Relaxed structures from a DFT study of the gas-phase protolysis WBr5 + HN(CH3)2 → W(N(CH3)2)Br4 + HBr

They can include metastable forms and fragments. Learned potentials proposed many of the starting structures.

A free molecule (4 Br, 2 C, 6 H, 1 N and 1 W atoms, doublet), relaxed in ωB97X-D3(BJ):
14
pbc="F F F"
W 1.385 -0.197 -0.621
Br 2.348 1.866 0.345
Br 1.715 0.76 -2.811
Br 0.811 -2.314 -1.761
Br 2.981 -1.426 0.709
C -1.492 0.156 -0.692
H -1.225 0.21 -1.755
H -2.045 1.066 -0.413
H -2.122 -0.736 -0.536
N -0.292 0.042 0.131
C -0.48 0.124 1.576
H -0.79 1.149 1.842
H -1.25 -0.599 1.888
H 0.458 -0.101 2.098

The reactants' complex (5 Br, 2 C, 7 H, 1 N and 1 W atoms, doublet), relaxed in ωB97X-D3(BJ):
16
pbc="F F F"
W 1.515 0.261 -0.973
Br 3.477 0.628 -2.238
Br 2.13 1.829 0.831
Br 0.469 -1.411 -2.413
Br 0.204 2.025 -2.097
Br 2.311 -1.595 0.401
C -0.373 -0.364 1.664
H -0.321 -1.456 1.582
H 0.522 0 2.179
H -1.272 -0.081 2.234
N -0.443 0.218 0.303
H -0.517 1.226 0.417
C -1.694 -0.233 -0.352
H -2.559 0.048 0.269
H -1.783 0.228 -1.342
H -1.664 -1.323 -0.465

The products' complex (5 Br, 2 C, 7 H, 1 N and 1 W atoms, doublet), relaxed in ωB97X-D3(BJ):
16
pbc="F F F"
W 1.611 0.295 -0.607
Br -0.768 -3.155 1.087
Br 3.889 0.779 -1.481
Br 2.537 -0.463 1.457
Br 1.087 2.607 -1.074
Br 1.342 -1.463 -2.197
C -1.369 0.071 -0.866
H -1.094 -0.395 -1.818
H -2.174 -0.516 -0.397
H -1.743 1.091 -1.067
N -0.219 0.155 0.034
H -0.127 -1.991 0.566
C -0.653 0.646 1.342
H -1.502 0.046 1.707
H 0.161 0.597 2.072
H -0.978 1.697 1.241
